{"formula": "Bi₄LaK₅Te₁₀", "sg": "No. 12", "xc": "G0W0 from r2SCAN, before the exciton", "computed band gap by G0W0, before the exciton [eV]": 2.26}
{"formula": "Al₂LiO₂N", "sg": "No. 36", "xc": "G0W0 from r2SCAN, before the exciton", "computed band gap by G0W0, before the exciton [eV]": 6.93}
{"formula": "IrSc₃S₆", "sg": "No. 43", "xc": "G0W0 from r2SCAN, before the exciton", "computed band gap by G0W0, before the exciton [eV]": 2.48}
{"formula": "Se16O31", "sg": "C2", "xc": "G0W0 from r2SCAN, before the exciton", "computed band gap by G0W0, before the exciton [eV]": 3.58}
{"formula": "ordered GaAlGe₄.₅Si₀.₅O₁₃", "sg": "No. 2", "xc": "G0W0 from r2SCAN, before the exciton", "computed band gap by G0W0, before the exciton [eV]": 5.28}
{"formula": "Zr₃₁PbO₆₄", "sg": "No. 111", "xc": "G0W0 from r2SCAN, before the exciton", "computed band gap by G0W0, before the exciton [eV]": 4.50}
{"formula": "MgLi₂Br₄", "sg": "No. 69", "xc": "G0W0 from r2SCAN, before the exciton", "computed band gap by G0W0, before the exciton [eV]": 6.71}
{"formula": "SiC (silicon carbide)", "sg": "No. 108", "xc": "G0W0 from r2SCAN, before the exciton", "computed band gap by G0W0, before the exciton [eV]": 3.62}
{"formula": "AuLi₅O₄", "sg": "No. 12", "xc": "G0W0 from r2SCAN, before the exciton", "computed band gap by G0W0, before the exciton [eV]": 4.78}
{"formula": "ZrO₂ (zirconium dioxide)", "sg": "No. 164", "xc": "G0W0 from r2SCAN, before the exciton", "computed band gap by G0W0, before the exciton [eV]": 6.03}